Au in Fm-3m | r²SCAN | incompressibility: 155 GPa [expt.: bulk modulus = 169 GPa (polycrystal, hard-drawn)]
MoCrNi₂ intermetallic in P4/mmm | SevenNet-0 (machine-learned potential) | incompressibility: 269 GPa
ZrWN₂ (zirconium tungsten nitride) in Pmm2 | PET-OMat-S (machine-learned potential) | incompressibility: 299 GPa
TiNbW2Co8 in P3m1 | PET-OMat-S (machine-learned potential) | incompressibility: 210 GPa